At the WC level, cesium aluminum selenide (CsAlSe2) (space group Fd-3m) (remark: doubtful) shows a m_h* (harmonic average over directions) of 0.790 m_e.
According to DFT (PBEsol), a two-dimensional (2D) nanosheet of TiSSe (in the SnSSe lattice) has a m_h* (harmonic average over directions) of 0.232 m_e.
At the DFT (PBEsol) level, lanthanum chromium oxide (La2CrO6) (space group I-42m) (remark: doubtful) shows a m_h* (harmonic average over directions) of 2.305 m_e.
According to DFT (PBE), SnSSe (space group Cc) ([010] axis strained uniaxially by -1.6%) has a m_h* (harmonic average over directions) of 0.917 m_e.
At the RPBE level, indium gallium aluminum nitride (In2Ga3AlN6) (space group P3m1) shows a m_h* (harmonic average over directions) of 0.509 m_e.
At the DFT (PBE) level, zinc hafnium tin oxide (Zn2HfSnO6) (space group R3) ([0001] axis strained uniaxially by -0.5%) shows a m_h* (harmonic average over directions) of 4.436 m_e, an energy relative to the unstrained structure of 0.203 meV/atom and a σ (uniaxial, tension positive) of -0.887 GPa.
According to r2SCAN meta-GGA, WHfSi2O8 (space group Imm2) (remark: doubtful) has a m_h* (harmonic average over directions) of 3.285 m_e.
At the rev-vdW-DF2 level, ordered MoSe0.25Te1.75 (space group Pm) (biaxially strained by +3% in the (001) plane) (remark: doubtful) shows a m_h* (harmonic average over directions) of 1.415 m_e and an energy relative to the unstrained structure of 20.09 meV/atom.
According to DFT (PBEsol), GaAl4P4As (space group R3m) has a m_h* (harmonic average over directions) of 0.322 m_e.
At the r2SCAN meta-GGA level, magnesium cadmium indium selenide (MgCdIn4Se8) (space group F-43m) shows a m_h* (harmonic average over directions) of 0.876 m_e.
According to DFT (PBEsol), niobium tin oxide (Nb2SnO6) (space group P-3m1) has a m_h* (harmonic average over directions) of 1.592 m_e.
At the LAK level, barium titanium tin oxide (Ba2TiSnO6) (space group P4/mmm) ([110] axis strained uniaxially by +4.5%) (remark: doubtful) shows a m_h* (harmonic average over directions) of 1.220 m_e.
According to DFT (PBE), scandium aluminum oxide (ScAlO3) (space group C2/c) has a m_h* (harmonic average over directions) of 0.937 m_e and a total energy with respect to the R-3c structure of -0.05 meV/atom.
According to DFT (PBEsol), NaCdBO3 (space group C2/c) has a m_h* (harmonic average over directions) of 1.495 m_e.
According to r2SCAN+D3(BJ), YSc2Ga2N5 (space group Imm2) (+1.6% uniaxial strain along [001], other dimensions held) has a m_h* (harmonic average over directions) of 0.450 m_e, an energy relative to the unstrained structure of 3.399 meV/atom and a σ (uniaxial, tension positive) of 5.812 GPa.
At the MS2 level, Pb2TiSnO6 (space group Amm2) (+4.5% shear strain between [001] and [010]) (remark: doubtful) shows a m_h* (harmonic average over directions) of 0.710 m_e.
At the DFT (PBEsol) level, Cd5HgS3Se3 (space group Cm) shows a m_h* (harmonic average over directions) of 0.159 m_e.
At the PBE+D3(BJ) level, ordered InSe0.5S0.5 (space group P-3m1) (biaxially strained by +0.5% in the (0001) plane) shows a m_h* (harmonic average over directions) of 0.169 m_e, an energy relative to the unstrained structure of 0.178 meV/atom and an avg. in-plane stress (+ = tension) of 0.405 GPa.
At the optB88-vdW level, ordered AlSb0.6As0.4 (space group I-4m2) shows a m_h* (harmonic average over directions) of 0.203 m_e.
According to PW91, lanthanum lutetium scandium oxide (LaLuSc2O6) (space group R3) (remark: doubtful) has a m_h* (harmonic average over directions) of 2.284 m_e.
According to mBJ, InAg7O4 (space group R-3m) has a m_h* (harmonic average over directions) of 0.409 m_e.
According to DFT (PBEsol), Sn2SiGeO8 (space group Pmmm) (biaxially strained by +0.5% in the (001) plane) has a m_h* (harmonic average over directions) of 1.671 m_e, an energy relative to the unstrained structure of 0.875 meV/atom and an avg. in-plane stress (+ = tension) of 2.923 GPa.
At the DFT (PBEsol) level, magnesium zinc scandium oxide (MgZnSc4O8) (space group F-43m) shows a m_h* (harmonic average over directions) of 1.073 m_e.
At the DFT (PBE) level, barium scandium tantalum oxide (Ba2ScTaO6) (space group Amm2) ([010] axis strained uniaxially by +0.5%) (remark: doubtful) shows a m_h* (harmonic average over directions) of 1.624 m_e.